- GeSiSe3 (P21/c), (100)-oriented surface: r2SCAN+D4 ionization potential 5.80 eV
- Sr-åkermanite (distrontium magnesium disilicate), (101)-oriented surface: DFT (r2SCAN) ionization potential 5.44 eV
- AgAuTe4 (P2/c), (010) surface: r2SCAN+rVV10 ionization potential 4.70 eV
- Li2CaMg2HfN4 (P-3m1), (01-12)-oriented surface: r2SCAN+rVV10 ionization potential 2.87 eV
- KLuTe2 (R-3m), (10-14)-oriented surface: DFT (r2SCAN) ionization potential 4.72 eV
- KLaTe2 (R-3m), (0001)-oriented surface: DFT (r2SCAN) ionization potential 2.69 eV
- Sr2As7I (P213), (110)-oriented surface: DFT (r2SCAN) ionization potential 4.76 eV
- Cu2SiO3 (P212121), (101)-oriented surface: DFT (r2SCAN) ionization potential 5.58 eV
- Lu2WO6 (P2/c), (013)-oriented surface: DFT (r2SCAN) ionization potential 6.60 eV
- ordered CdTe0.75Se0.25 (I-42m), (102)-oriented surface: DFT (r2SCAN) ionization potential 5.61 eV
- Cs2Cd3S4 (Ccce), (010)-oriented surface: r2SCAN+rVV10 ionization potential 3.10 eV
- CaIn2Se4 (R-3m), (0001) surface: r2SCAN+rVV10 ionization potential 5.44 eV
- SiTe2 (silicon ditelluride) (P21/c), (001)-oriented surface: r2SCAN+rVV10 ionization potential 5.22 eV
- ErGeSe3 (R-3), (0001) surface: r2SCAN+rVV10 (remark: 4f levels left out) ionization potential 6.52 eV
- KAl3As2S2 (I-4m2), (001)-oriented surface: r2SCAN+rVV10 ionization potential 2.00 eV
- ordered BeSe0.25S0.75 (Pmn21), (010)-oriented surface: DFT (r2SCAN) ionization potential 6.41 eV
- La2Be2O5 (BEL) (C2/c), (11-1)-oriented surface: DFT (r2SCAN) ionization potential 4.96 eV
- Ca2LaMoO5N (P21), (100)-oriented surface: DFT (r2SCAN) ionization potential 5.62 eV
- GdScO2 (R-3m), (01-12)-oriented surface: DFT (r2SCAN) ionization potential 2.91 eV
- Sc4Se3SCl4 (P2/c), (010) surface: r2SCAN+D4 ionization potential 6.50 eV
- BaZn2Al2N4 (P4/m), (110)-oriented surface: DFT (r2SCAN) ionization potential 1.86 eV
- SnS2 (stannic sulfide) (I-42d), (100)-oriented surface: r2SCAN+rVV10 ionization potential 6.89 eV [experimental value: SnS2 (P-3m1): ionisation energy = 6.44 eV (single crystal, 300 K, slight surface contamination, possible band bending, XPS)]
- In7Cl9 (Pa-3), (100)-oriented surface: r2SCAN+rVV10 ionization potential 5.62 eV
- PtRuP8F24 (Cmm2), (100)-oriented surface: r2SCAN+rVV10 ionization potential 5.87 eV